Formula, Case, Method, Remark, Result
Si_ad on Mo/Si-terminated C11b-MoSi2(110), ideal truncation of the bulk crystal, r2SCAN, not checked against measurements; this ideal face wouldn't be stable in equilibrium, "Vineyard attempt frequency across [-110] 16 THz; magnitude of the imaginary frequency at the saddle point, across [-110] 4.5 THz"
the W vacancy on Si-terminated C11b WSi2(112), top atoms shifted to the lowest form found in the cut's own cell, r2SCAN, not checked against measurements; its lowest form is Si vacancy plus W vacancy plus Si adatom; a lower path may exist; may depend on the cell's size; this form of the face wouldn't be stable in equilibrium, "attempt frequency ν0 (Vineyard) along [11-1] 93 THz; TS imaginary frequency, magnitude, [11-1] direction 2.2 THz"